DFT results

Within BEEF-vdW, Nb8CuNi3Al12 (space group R-3m) is found to have a ΔE_f of -0.49 eV atom⁻¹.

Within PBEsol, SrPdAs₂O₆ (space group R3m) is found to have a ΔE_f of -1.26 eV atom⁻¹.

Within LDA, Y₃Te₂S₂ (space group C2/m) (remark: doubtful: it includes the strain energy of another functional's geometry) is found to have a ΔE_f of -1.83 eV atom⁻¹.

Within PET-OMat-S (machine-learned potential), Cu₂TlBSe₄ (space group Ama2) is found to have a ΔE_f of -0.11 eV atom⁻¹.